GaAlSb2 in P3m1 by GGA-PBEsol → K0 53 GPa
BiI in Pm-3m by PET-OMAD-S (machine-learned potential) (remark: doubtful: it includes the strain energy of another functional's geometry) → formation energy 0.1 eV per atom [measured: BiI (C2/m): formation enthalpy = -13.33 kcal/mol, or -0.289 eV/atom (298 K)]
trigonal Al3 Co1 Ir1 Ni1 in P3m1 by GGA-PBE → mass density 8.545 g/cm^3, average nearest-neighbor distance 2.511 Å, unit-cell parameter a 4.150 Å, length of lattice vector c 5.093 Å, average of the 8 shortest interatomic distances from the Ir site 2.558 Å
AgPtCu in P3m1 by EAM (force field) → lowest zone-center optical phonon frequency (negative if imaginary) 64.37 1/cm